{"compound": "LaCuTc2O6", "space_group": "R32", "method": "r2SCAN", "maximum local moment m_max [Bohr magnetons]": 1.44, "magnetization [T]": 0.00, "min(E_non-FM) − E_FM [meV per magnetic atom]": -272}
{"compound": "RbRuCl6", "space_group": "C2/c", "method": "r2SCAN+rVV10", "maximum local moment m_max [Bohr magnetons]": 1.76, "magnetization [T]": 0.00, "min(E_non-FM) − E_FM [meV per magnetic atom]": -17}
{"compound": "LiCoGe2O6", "space_group": "P1", "method": "r2SCAN+U", "maximum local moment m_max [Bohr magnetons]": 2.96, "magnetization [T]": 0.00, "min(E_non-FM) − E_FM [meV per magnetic atom]": -10}
{"compound": "La4CuCd3", "space_group": "P4/mmm", "method": "r2SCAN", "maximum local moment m_max [Bohr magnetons]": 0.16, "magnetization [T]": 0.04, "absolute spin polarisation at the Fermi level [%]": 7, "min(E_non-FM) − E_FM [meV per magnetic atom]": 10}
{"compound": "Eu2CuS3", "space_group": "Cmcm", "method": "PBE", "maximum local moment m_max [Bohr magnetons]": 6.58, "magnetization [T]": 1.14, "absolute spin polarisation at the Fermi level [%]": 100, "min(E_non-FM) − E_FM [meV per magnetic atom]": 22}
{"compound": "Ta2V3Co", "space_group": "P6_3/mmc", "method": "r2SCAN", "maximum local moment m_max [Bohr magnetons]": 1.00, "magnetization [T]": 0.00, "absolute spin polarisation at the Fermi level [%]": 0.0, "min(E_non-FM) − E_FM [meV per magnetic atom]": -23}
{"compound": "La2MnGaO6", "space_group": "P2_1/c", "method": "r2SCAN+U+rVV10", "remark": "the magnetic order is undecided", "maximum local moment m_max [Bohr magnetons]": 3.35, "magnetization [T]": 0.00, "min(E_non-FM) − E_FM [meV per magnetic atom]": 0.0}
{"compound": "CaZrCoSi", "space_group": "P4/nmm", "method": "r2SCAN", "remark": "the magnetic order is undecided", "maximum local moment m_max [Bohr magnetons]": 0.87, "magnetization [T]": 0.17, "absolute spin polarisation at the Fermi level [%]": 14, "min(E_non-FM) − E_FM [meV per magnetic atom]": 2}
{"compound": "Li2Gd2InSn", "space_group": "P-4m2", "method": "r2SCAN", "maximum local moment m_max [Bohr magnetons]": 7.22, "magnetization [T]": 0.00, "absolute spin polarisation at the Fermi level [%]": 0.0, "min(E_non-FM) − E_FM [meV per magnetic atom]": -26.2}
{"compound": "Ca4MnO5", "space_group": "P2_1/m", "method": "r2SCAN+U", "maximum local moment m_max [Bohr magnetons]": 4.32, "magnetization [T]": 0.00, "min(E_non-FM) − E_FM [meV per magnetic atom]": -5}
{"compound": "Li3NiO3", "space_group": "P4_2/mnm", "method": "r2SCAN", "remark": "the magnetic order is undecided", "maximum local moment m_max [Bohr magnetons]": 0.76, "magnetization [T]": 0.00, "min(E_non-FM) − E_FM [meV per magnetic atom]": 0.0}
{"compound": "GdHg", "space_group": "Pm-3m", "method": "r2SCAN", "maximum local moment m_max [Bohr magnetons]": 7.36, "magnetization [T]": 1.75, "absolute spin polarisation at the Fermi level [%]": 18, "min(E_non-FM) − E_FM [meV per magnetic atom]": 25}
{"compound": "NaMnAs", "space_group": "P4/nmm", "experiment": "ordered moment = 4.01 μB (PbFCl type, for Mn, extrapolated to 0 K)", "method": "r2SCAN", "maximum local moment m_max [Bohr magnetons]": 3.96, "magnetization [T]": 0.00, "min(E_non-FM) − E_FM [meV per magnetic atom]": -461}
{"compound": "MgVO2", "space_group": "R-3m", "method": "r2SCAN+U", "maximum local moment m_max [Bohr magnetons]": 2.18, "magnetization [T]": 0.00, "min(E_non-FM) − E_FM [meV per magnetic atom]": -257.2}
{"compound": "Sr2CuFeO4", "space_group": "P4/mmm", "method": "r2SCAN+rVV10", "maximum local moment m_max [Bohr magnetons]": 3.71, "magnetization [T]": 0.00, "min(E_non-FM) − E_FM [meV per magnetic atom]": -163}
{"compound": "Co2NiAl4", "space_group": "P4/mmm", "method": "r2SCAN", "remark": "the magnetic order is undecided", "maximum local moment m_max [Bohr magnetons]": 0.86, "magnetization [T]": 0.00, "absolute spin polarisation at the Fermi level [%]": 0.0, "min(E_non-FM) − E_FM [meV per magnetic atom]": 0.0}